First-principles data

[PBE0-D3(BJ)] the gas-phase reaction VI2 → VI + I: V-L bond length in the reactant (L = leaving ligand, bound through I) = 2.552 Å, total Wiberg-Mayer bond order to the dissociating ligand = 0.87, relaxed force constant of the bond that breaks = 153 N/m, Σq_Bader over the atoms of the leaving ligand, reactant state = -0.59 e, electronic dissociation energy to unrelaxed fragments = 344 kJ mol⁻¹